- TiGe2TaO6 (Fm-3m), pressure: 8 GPa: DFT-PBEsol lattice constant a 7.737 Å, density 6.742 g/cm³, mean distance to the nearest neighbour 2.083 Å, shortest distance from Ta to its first shell of neighbours 1.953 Å, longest distance from Ta to its first shell of neighbours 1.953 Å, change in volume -3.618 %